Simulation summary

With rev-vdW-DF2, we obtain for interstitial carbon just below the aluminum-terminated (100) surface of NiAl (C coverage of 1.5 atoms/nm², most favorable site 2.15 to 4.3 Å beneath the surface) (remark: this method missed its lab check on pure metals) an energy relative to C on the surface of 2.69 eV.